crystal & symmetry & functional & result \\
\hline
Nb2MoB2 & P4/mbm & DFT (r2SCAN) & bulk modulus 274 GPa \\
YNi5P2 & Immm & DFT (r2SCAN) & mean Bader basin volume (Y) 14.0 Å³; mean Bader basin volume (Ni) 11.9 Å³; mean Bader basin volume (P) 14.3 Å³ \\
TiCuSn4 & P4/mcc & DFT (r2SCAN) & theoretical band gap with spin-orbit coupling 0.00 eV \\
SrLaMo2O8 & I-4 & r2SCAN+U & bulk modulus 94 GPa \\
Rb3Ru2O6 & R3 & hybrid DFT (HSE06) & theoretical least direct gap 1.58 eV \\
Ba2FeAs2O6 & C2/m & r2SCAN+U & field gradient Vzz (Ba) 10.3 ×10²¹ V/m²; field gradient's asymmetry (Ba) 0.35; quadrupole coupling size (Ba) 58.8 MHz; highest NQR line (Ba) 30.0 MHz; field gradient Vzz (Fe) 16.1 ×10²¹ V/m²; field gradient's asymmetry (Fe) 0.22 \\
Y4GaGeTe2 & P2/m & r2SCAN+rVV10 & electrons per atom (filled shells, Te 5p) 4.5; band centre from the Fermi level (filled shells, Te 5p) -3.51 eV \\
HfNb & Imma & DFT (r2SCAN) & width of hyperbolic range 0.00 eV; mean interband ε2 from 800 to 2500 nm 49 \\
Ti4Fe3Co2 & P-3m1 & DFT (r2SCAN) & electrons per atom (filled shells, Ti 3d) 2.9; band centre from the Fermi level (filled shells, Ti 3d) -2.25 eV; electrons per atom (filled shells, Fe 3d) 6.8; band centre from the Fermi level (filled shells, Fe 3d) -2.40 eV; electrons per atom (filled shells, Co 3d) 7.8; band centre from the Fermi level (filled shells, Co 3d) -2.70 eV \\
Mg14CoMnO16 & Pmmm & r2SCAN+U & electron density of states mass 16 m_e; effective density of conduction states at 300 K 1.6e+21 per cm³; distance to the next conduction band of its spin 0.82 eV; hole mass 2.6 m_e; hole density of states mass 3.8 m_e; effective density of valence states at 300 K 1.9e+20 per cm³ \\
MgPd2Ag2 & C2/m & DFT (r2SCAN) & formation energy -0.30 eV per atom \\
In2BiSb & P-4m2 & r2SCAN+rVV10 & interband ε2 (3 eV) 10; interband ε2 (5 eV) 8.9 \\
Fr4CdAs2 & R-3m & r2SCAN+rVV10 & energy above hull 0.0 meV/atom; density 5.62 g/cm³; formation energy with spin-orbit coupling -0.504 eV/atom \\
ZrTi4Rh5 & P4/mmm & DFT (r2SCAN) & reflectance (450 nm) 47 %; reflectance (550 nm) 43 %; reflectance (633 nm) 49 %; reflectance (650 nm) 51 % \\
La3MgCo8 & R3m & DFT (r2SCAN) & magnetisation 0.17 T; spin polarisation at Fermi level -35 % \\
PtNb8Se20 & C2/m & r2SCAN+rVV10 & mean Bader charge (Pt) -0.10 e; mean Bader charge (Nb) 1.58 e; mean Bader charge (Se) -0.63 e \\